Simulation summary

* Y4ThN4 (I4/m): r²SCAN V/N 17.1 Å³/atom
* Ag4Zn3 (I4/mmm, No. 139): r²SCAN+rVV10 bulk modulus B 112 GPa
* La5Bi4Te (Immm, No. 71): r²SCAN bulk modulus B 52 GPa
* BaY2Se4 (Pnma, No. 62): DD-RSH-CAM with spin-orbit coupling calculated DD-RSH-CAM minimum direct gap minus fundamental gap 0.00 eV
* (150) CaAu surface (Cmcm, No. 63): r²SCAN+rVV10 E_surf 0.89 J m⁻²
* Ac2H3As3O9 (Pnma, No. 62): r²SCAN calculated Eg (direct) 5.27 eV
* Li16Fe8CrB7O32 (C2, No. 5): HSE ΔHf -2.14 eV atom⁻¹
* FeSbS (P21/c): rev-vdW-DF2 ΔHf -0.43 eV atom⁻¹